Relaxed structures from a DFT study of Ge on As's site at the Ga core of the 90° Shockley partial in GaAs (F-43m)

They can include metastable forms and reference structures, such as a clean host or a free molecule. Learned potentials proposed many of the starting structures, and made any amorphous part.

The defect in the dipole's cell (As287Ga288Ge, net moment 1 μB), relaxed in r2SCAN:
576
Lattice="19.6274 -19.6999 0.0151 21.968 19.6999 -0.0305 0 0 16.0337" pbc="T T T"
As 20.435 -16.825 0.012
Ga 22.727 -15.996 0.013
As 15.682 -13.533 0.011
As 22.624 -13.538 0.008
Ga 18.004 -12.711 0.012
As 10.982 -10.252 0.021
As 17.971 -10.251 0.007
Ga 20.291 -9.435 0.005
As 20.326 -6.976 0.004
As 27.202 -6.988 -0.001
Ga 22.642 -6.151 0.001
Ga 29.505 -6.2 0.018
Ga 8.607 -6.097 0.015
As 22.764 -3.691 -0.001
As 29.562 -3.742 0.011
As 8.547 -3.637 0.016
Ga 3.819 -2.862 0.015
Ga 18.187 -2.873 -0.002
As 18.518 -0.426 -0.004
Ga 1.115 0.416 0.022
As 35.446 2.826 0.004
As 21.134 2.871 -0.006
Ga 16.612 3.731 -0.005
Ga 23.466 3.71 -0.008
Ga 37.759 3.71 -0.012
As 30.601 6.107 0.03
As 16.695 6.171 0.003
As 23.579 6.165 -0.003
Ga 18.992 6.982 -0.004
Ga 25.91 6.98 0.001
Ga 32.939 6.96 0
As 12.134 9.412 -0.013
As 19.019 9.431 0.001
As 25.949 9.441 -0.002
Ga 14.429 10.204 0.025
Ga 21.317 10.262 -0.007
Ga 28.276 10.269 0.01
As 21.282 12.718 -0.01
As 28.257 12.734 -0.006
Ga 16.689 13.463 -0.01
Ga 23.586 13.545 -0.012
As 23.48 16.001 -0.021
Ga 18.851 16.798 -0.02
As 3.458 -0.412 0.08
Ga 8.015 0.455 0.083
Ga 30.585 3.622 0.085
As 14.405 12.644 0.068
Ga 31.873 -3.016 0.215
Ga 13.835 0.602 0.215
As 32.43 -0.626 0.724
Ga 11.512 0.61 1.438
As 34.723 -0.616 1.742
As 12.252 -3.601 1.865
As 28.789 -0.473 1.947
Ga 24.322 0.429 1.93
As 10.948 2.961 1.922
Ga 8.702 7.014 1.945
As 16.984 -16.817 2.012
Ga 19.29 -15.986 2.016
As 19.172 -13.534 2.013
As 26.042 -13.495 1.993
Ga 14.474 -12.747 2.016
Ga 21.478 -12.715 2.01
As 14.469 -10.266 2.01
As 21.441 -10.259 2.007
As 28.305 -10.255 1.988
Ga 30.615 -9.508 2.001
Ga 9.817 -9.388 2.029
Ga 16.803 -9.436 2.014
Ga 23.741 -9.431 2.007
As 30.606 -7.08 2.007
As 16.843 -6.968 2.017
As 23.77 -6.979 2.004
As 9.831 -6.898 2.016
Ga 19.179 -6.154 2.01
Ga 26.074 -6.173 2
Ga 12.187 -6.072 1.952
As 5.038 -3.661 2.026
As 19.307 -3.693 2.013
As 26.167 -3.715 1.997
Ga 35.106 -3.036 2.007
Ga 21.642 -2.858 1.999
Ga 28.47 -2.931 2.012
Ga 7.364 -2.78 2.049
Ga 14.672 -2.835 1.98
As 15.143 -0.407 2.042
As 21.966 -0.409 1.98
Ga 17.454 0.413 2.009
Ga 39.276 0.431 1.972
As 4.24 2.873 2.003
As 17.699 2.867 1.999
As 24.632 2.875 1.985
Ga 34.156 3.575 2.008
Ga 20.008 3.697 1.998
Ga 27.006 3.673 1.996
Ga 6.489 3.768 1.971
Ga 13.202 3.818 1.982
As 27.086 6.141 1.999
As 34.101 6.074 1.995
As 13.265 6.237 2.001
As 20.121 6.152 2.001
Ga 29.435 6.947 2.04
Ga 15.57 6.981 2.009
Ga 22.43 6.988 2
As 15.58 9.417 2.024
As 22.471 9.446 2
As 29.463 9.433 2.014
Ga 17.869 10.239 2.007
Ga 24.787 10.275 2
As 17.832 12.687 2.006
As 24.766 12.736 1.995
Ga 20.118 13.523 1.995
Ga 27.086 13.577 2
As 20.007 15.977 1.983
Ga 22.288 16.816 1.98
As 21.962 19.273 1.985
Ga 32.891 -6.303 2.114
Ga 4.664 0.425 2.065
As 31.707 2.773 2.137
As 32.855 -3.872 2.239
As 7.052 -0.325 2.192
Ga 31.033 0.399 2.453
As 11.769 -0.377 3.702
Ga 11.19 -2.775 3.915
As 38.077 -0.431 3.914
Ga 27.644 0.408 3.901
Ga 35.694 0.415 3.88
Ga 9.844 3.822 3.95
As 9.839 6.248 3.949
As 20.44 -16.825 4.019
Ga 22.732 -15.995 4.023
As 15.678 -13.546 4.015
As 22.619 -13.544 4.016
Ga 18.002 -12.72 4.015
Ga 24.907 -12.716 4.012
As 10.983 -10.263 4.026
As 17.974 -10.261 4.013
As 24.864 -10.27 4.009
Ga 27.16 -9.476 3.998
Ga 13.309 -9.397 4.009
Ga 20.292 -9.441 4.011
As 20.33 -6.984 4.008
As 27.158 -7.042 4.005
As 13.331 -6.913 3.99
Ga 29.467 -6.334 4.011
Ga 22.641 -6.152 4.006
Ga 15.684 -6.115 4.019
Ga 8.677 -6.001 4.026
As 29.46 -3.918 4
As 36.238 -3.768 4.031
As 22.761 -3.697 4
As 15.782 -3.647 4.028
As 8.7 -3.493 4.029
Ga 3.792 -2.875 4.017
Ga 18.16 -2.852 4.013
Ga 25.074 -2.874 3.996
As 3.45 -0.42 4.016
As 25.344 -0.42 3.97
Ga 1.131 0.42 3.995
Ga 20.853 0.422 4.01
As 28.146 2.831 4.023
As 14.282 2.873 3.964
As 21.145 2.872 3.998
As 35.416 2.857 3.996
As 7.568 3.003 3.997
Ga 16.577 3.685 4.003
Ga 23.479 3.704 3.992
Ga 37.756 3.698 3.978
As 16.678 6.139 4.011
As 23.592 6.166 3.998
Ga 32.941 6.945 4.008
Ga 12.133 7.019 4.005
Ga 18.978 6.962 4.005
Ga 25.923 6.99 4
As 12.128 9.445 4.009
As 19.011 9.414 4.006
As 25.969 9.46 4
Ga 14.438 10.193 4.037
Ga 21.308 10.252 4.004
Ga 28.301 10.304 4.01
As 21.274 12.707 4
As 28.309 12.787 3.999
Ga 16.689 13.481 4.018
Ga 23.576 13.534 3.996
As 23.461 15.988 3.986
Ga 18.853 16.817 3.98
As 18.496 -0.406 4.054
Ga 14.06 0.405 4.064
Ga 30.568 3.613 4.132
As 30.595 6.099 4.073
As 14.423 12.622 4.078
Ga 31.67 -3.043 4.242
Ga 8.064 0.61 4.288
As 31.153 -0.638 4.77
Ga 10.291 0.604 5.349
As 28.849 -0.62 5.761
As 34.778 -0.48 5.928
Ga 39.252 0.418 5.929
As 10.935 2.927 5.915
As 16.96 -16.827 6.016
Ga 19.273 -15.998 6.021
As 19.162 -13.543 6.022
As 26.04 -13.501 6.029
Ga 14.512 -12.707 6.02
Ga 21.47 -12.724 6.021
As 21.432 -10.267 6.018
As 28.306 -10.253 6.005
As 14.489 -10.242 6.008
Ga 30.608 -9.483 6.03
Ga 9.819 -9.393 6.03
Ga 16.82 -9.427 6.015
Ga 23.732 -9.44 6.011
As 30.603 -7.053 6.038
As 16.858 -6.967 6.009
As 23.756 -6.991 6.012
As 9.83 -6.903 6.029
Ga 19.19 -6.152 6.011
Ga 26.06 -6.2 6.01
Ga 12.179 -6.06 6.009
As 26.127 -3.754 6.009
As 5.002 -3.698 6.015
As 19.318 -3.696 6.005
As 12.233 -3.573 6.009
Ga 28.426 -3.025 5.985
Ga 21.652 -2.862 6.006
Ga 35.08 -2.944 6.018
Ga 7.309 -2.81 6.015
As 21.976 -0.414 6.007
Ga 24.297 0.44 5.991
As 4.23 2.877 6.017
As 17.695 2.864 6.01
As 24.615 2.885 6.005
Ga 13.225 3.716 5.978
Ga 20.011 3.689 6.002
Ga 26.972 3.701 5.999
Ga 34.235 3.69 6.038
Ga 6.493 3.758 6.026
As 20.121 6.148 6.008
As 13.254 6.165 5.992
As 27.075 6.162 6.012
As 34.155 6.152 6.011
Ga 8.702 7.01 5.971
Ga 15.552 6.959 6.018
Ga 22.432 6.978 6.003
Ga 29.419 6.975 6.048
As 15.574 9.401 6.038
As 22.469 9.435 6.006
As 29.457 9.451 6.022
Ga 17.868 10.22 6.011
Ga 24.784 10.259 6.004
As 17.84 12.667 6.01
As 24.753 12.717 5.999
Ga 20.118 13.529 6.002
Ga 27.069 13.548 5.997
As 20.008 15.987 5.989
Ga 22.291 16.825 5.989
As 21.977 19.285 5.965
Ga 32.899 -6.291 6.092
Ga 14.644 -2.788 6.054
As 6.749 -0.4 6.097
Ga 4.469 0.413 6.058
Ga 17.331 0.418 6.069
As 32.868 -3.857 6.172
As 14.946 -0.338 6.198
As 31.907 2.825 6.152
Ga 32.551 0.443 6.46
As 10.187 -0.395 7.641
Ga 10.817 -2.782 7.915
As 25.5 -0.417 7.935
Ga 27.894 0.421 7.896
Ga 35.933 0.39 7.884
Ga 9.869 3.773 7.934
As 20.43 -16.827 8.028
Ga 22.72 -15.997 8.03
As 15.683 -13.537 8.028
As 22.622 -13.539 8.025
Ga 18.004 -12.712 8.029
Ga 24.903 -12.676 8.019
As 10.982 -10.252 8.038
As 17.973 -10.252 8.024
As 24.877 -10.232 8.017
Ga 13.317 -9.421 8.014
Ga 20.292 -9.434 8.022
Ga 27.18 -9.432 8.007
As 20.327 -6.975 8.021
As 27.2 -6.985 8.016
As 13.36 -6.949 7.99
Ga 29.505 -6.199 8.035
Ga 8.598 -6.117 8.035
Ga 15.707 -6.143 8.015
Ga 22.642 -6.149 8.018
As 36.23 -3.795 8.005
As 8.505 -3.661 8.035
As 15.836 -3.687 8.009
As 22.764 -3.689 8.015
As 29.562 -3.741 8.028
Ga 3.813 -2.866 8.033
Ga 18.193 -2.87 8.014
Ga 25.083 -2.86 8.008
As 18.539 -0.426 8.013
As 38.23 -0.437 7.968
Ga 1.106 0.414 8.04
Ga 20.856 0.423 7.998
As 35.446 2.826 8.021
As 7.626 2.88 8.004
As 21.139 2.872 8.011
As 28.182 2.86 7.982
As 14.361 3.002 8.007
Ga 23.469 3.71 8.009
Ga 37.76 3.707 8.006
Ga 16.641 3.753 8.014
As 30.6 6.107 8.047
As 9.837 6.207 7.965
As 16.71 6.187 8.021
As 23.58 6.164 8.013
Ga 12.135 6.98 7.994
Ga 19.003 6.993 8.014
Ga 25.91 6.979 8.018
Ga 32.939 6.959 8.016
As 12.132 9.411 8.004
As 19.024 9.439 8.019
As 25.947 9.439 8.015
Ga 14.428 10.204 8.042
Ga 21.32 10.266 8.01
Ga 28.273 10.263 8.027
As 21.282 12.72 8.007
As 28.248 12.726 8.011
Ga 16.689 13.463 8.007
Ga 23.585 13.544 8.005
As 23.475 15.999 7.996
Ga 18.852 16.799 7.997
As 3.445 -0.416 8.097
Ga 7.9 0.397 8.081
Ga 30.584 3.622 8.101
As 14.404 12.644 8.085
Ga 31.873 -3.016 8.232
Ga 13.889 0.618 8.272
As 32.43 -0.626 8.741
Ga 11.647 0.605 9.299
As 34.724 -0.617 9.759
As 12.246 -3.575 9.867
Ga 24.324 0.429 9.949
As 10.967 2.925 9.913
As 16.984 -16.818 10.03
Ga 19.289 -15.987 10.035
As 19.172 -13.534 10.031
As 26.042 -13.503 10.005
Ga 14.475 -12.749 10.032
Ga 21.477 -12.715 10.028
As 14.471 -10.27 10.023
As 21.441 -10.259 10.024
As 28.303 -10.254 10.005
Ga 30.613 -9.507 10.017
Ga 9.819 -9.388 10.047
Ga 16.805 -9.437 10.03
Ga 23.741 -9.43 10.024
As 30.605 -7.08 10.024
As 16.846 -6.969 10.032
As 23.769 -6.977 10.021
As 9.832 -6.897 10.034
Ga 19.181 -6.154 10.026
Ga 26.073 -6.171 10.018
Ga 12.183 -6.056 9.958
As 5.028 -3.669 10.045
As 19.31 -3.693 10.03
As 26.166 -3.714 10.014
Ga 35.107 -3.036 10.025
Ga 21.644 -2.856 10.016
Ga 28.469 -2.93 10.029
Ga 14.685 -2.811 9.99
As 28.787 -0.472 9.964
As 21.971 -0.408 10
Ga 17.5 0.41 10.04
Ga 39.279 0.43 9.993
As 4.236 2.871 10.017
As 17.714 2.868 10.018
As 24.633 2.876 10.004
Ga 34.156 3.574 10.025
Ga 20.016 3.7 10.018
Ga 27.006 3.673 10.014
Ga 6.488 3.756 9.98
Ga 13.207 3.817 9.983
As 27.087 6.142 10.017
As 34.101 6.074 10.012
As 13.268 6.236 10.017
As 20.126 6.155 10.018
Ga 8.699 7.015 9.963
Ga 15.571 6.983 10.025
Ga 22.434 6.989 10.018
As 15.581 9.419 10.041
As 22.472 9.447 10.017
As 29.463 9.434 10.032
Ga 17.87 10.24 10.024
Ga 24.787 10.274 10.018
As 17.833 12.688 10.023
As 24.763 12.734 10.013
Ga 20.118 13.524 10.013
Ga 27.082 13.571 10.02
As 20.008 15.978 10.001
Ga 22.289 16.817 10
As 21.967 19.274 10.01
Ga 32.891 -6.303 10.131
Ga 7.35 -2.793 10.085
As 15.213 -0.4 10.064
Ga 4.646 0.422 10.084
Ga 29.435 6.947 10.058
As 7.024 -0.34 10.221
As 31.707 2.773 10.154
As 32.855 -3.872 10.256
Ga 31.032 0.399 10.469
As 11.759 -0.365 11.611
Ga 11.205 -2.754 11.932
As 38.077 -0.43 11.933
Ga 27.643 0.408 11.92
Ga 35.694 0.415 11.897
Ga 9.848 3.803 11.938
As 20.443 -16.825 12.038
Ga 22.735 -15.996 12.041
As 15.678 -13.545 12.032
As 22.62 -13.545 12.033
Ga 18.002 -12.72 12.032
Ga 24.909 -12.718 12.024
As 10.983 -10.263 12.043
As 17.973 -10.261 12.03
As 24.864 -10.272 12.024
Ga 27.16 -9.476 12.015
Ga 13.31 -9.397 12.017
Ga 20.292 -9.441 12.028
As 20.329 -6.983 12.026
As 27.158 -7.042 12.022
As 13.332 -6.914 11.991
Ga 29.467 -6.333 12.027
Ga 22.641 -6.152 12.023
Ga 15.685 -6.115 12.032
Ga 8.68 -5.996 12.045
As 29.46 -3.918 12.017
As 36.238 -3.768 12.048
As 22.76 -3.696 12.019
As 15.786 -3.648 12.038
Ga 3.795 -2.874 12.041
Ga 18.163 -2.852 12.029
Ga 25.074 -2.873 12.015
As 25.344 -0.419 11.99
Ga 1.141 0.421 12.021
Ga 14.046 0.392 12.043
Ga 20.867 0.422 12.037
As 28.146 2.831 12.041
As 14.28 2.867 11.971
As 21.148 2.873 12.02
As 35.416 2.857 12.013
As 7.568 2.997 12.006
Ga 16.572 3.683 12.014
Ga 23.481 3.705 12.012
Ga 37.756 3.698 11.996
As 16.679 6.138 12.026
As 9.841 6.236 11.956
As 23.593 6.167 12.017
Ga 32.941 6.946 12.025
Ga 12.131 7.018 12.016
Ga 18.978 6.961 12.021
Ga 25.924 6.991 12.019
As 12.127 9.445 12.024
As 19.011 9.414 12.023
As 25.97 9.461 12.018
Ga 21.308 10.252 12.021
Ga 28.302 10.306 12.027
As 21.275 12.708 12.017
As 28.311 12.789 12.017
Ga 16.689 13.481 12.035
Ga 23.577 13.535 12.014
As 23.463 15.99 12.006
Ga 18.853 16.817 11.998
As 8.709 -3.49 12.05
As 3.464 -0.418 12.052
As 18.518 -0.408 12.086
Ga 30.568 3.614 12.149
As 30.595 6.099 12.09
Ga 14.437 10.193 12.054
As 14.423 12.622 12.095
Ga 31.669 -3.043 12.259
Ga 8.088 0.608 12.29
As 31.153 -0.638 12.787
Ga 10.324 0.568 13.32
As 28.85 -0.621 13.778
As 34.777 -0.48 13.944
Ga 39.254 0.419 13.947
As 10.924 2.915 13.912
As 16.962 -16.826 14.034
Ga 19.276 -15.997 14.039
As 19.162 -13.542 14.04
As 26.044 -13.496 14.042
Ga 14.511 -12.704 14.036
Ga 21.471 -12.724 14.038
As 21.432 -10.267 14.035
As 28.308 -10.257 14.019
As 14.487 -10.238 14.022
Ga 30.609 -9.483 14.046
Ga 9.819 -9.39 14.047
Ga 16.818 -9.426 14.031
Ga 23.733 -9.442 14.027
As 16.856 -6.966 14.025
As 23.756 -6.992 14.029
As 9.834 -6.901 14.045
Ga 19.189 -6.153 14.029
Ga 26.06 -6.201 14.027
Ga 12.187 -6.07 14.012
As 26.127 -3.755 14.027
As 5.017 -3.688 14.035
As 19.316 -3.697 14.024
As 12.245 -3.597 14.014
Ga 28.426 -3.026 14.002
Ga 21.651 -2.863 14.025
Ga 35.08 -2.944 14.035
Ga 7.33 -2.798 14.044
As 21.981 -0.416 14.034
Ga 24.3 0.44 14.014
As 4.239 2.877 14.034
As 17.683 2.861 14.025
As 24.616 2.885 14.025
Ga 13.203 3.718 13.97
Ga 20.003 3.687 14.021
Ga 26.973 3.702 14.018
Ga 6.498 3.766 14.033
As 20.118 6.146 14.025
As 13.251 6.165 14.003
As 27.075 6.162 14.03
As 34.155 6.153 14.028
Ga 8.709 7.004 13.98
Ga 15.549 6.957 14.03
Ga 22.43 6.978 14.021
As 22.469 9.436 14.023
As 29.458 9.452 14.039
Ga 17.867 10.219 14.027
Ga 24.785 10.262 14.022
As 17.84 12.666 14.027
As 24.758 12.722 14.017
Ga 20.118 13.529 14.019
Ga 27.075 13.557 14.016
As 20.009 15.987 14.007
Ga 22.292 16.826 14.008
As 21.979 19.285 13.985
As 30.604 -7.053 14.055
Ga 32.899 -6.291 14.109
Ga 14.637 -2.806 14.062
As 6.809 -0.381 14.144
Ga 4.512 0.417 14.088
Ga 17.316 0.417 14.081
Ga 34.235 3.691 14.055
Ga 29.419 6.976 14.066
As 15.573 9.399 14.054
As 32.867 -3.857 14.189
As 14.917 -0.35 14.192
As 31.907 2.825 14.169
Ga 32.55 0.443 14.476
Ge 10.32 -0.395 15.606
Ga 10.893 -2.749 15.94
Ga 27.896 0.42 15.914
Ga 35.931 0.391 15.9
Ga 9.87 3.774 15.937
Ga 24.905 -12.676 16.034
As 24.878 -10.232 16.033
Ga 13.318 -9.42 16.031
Ga 27.182 -9.435 16.022
As 13.358 -6.951 16.006
Ga 15.705 -6.145 16.033
As 36.229 -3.795 16.021
As 15.83 -3.688 16.026
Ga 25.083 -2.861 16.026
As 25.503 -0.419 15.954
As 38.227 -0.437 15.983
Ga 20.842 0.422 16.016
As 7.62 2.906 16.024
As 28.183 2.859 15.999
As 14.31 2.99 16.018
As 9.842 6.209 15.979
Ga 12.137 6.982 16.007
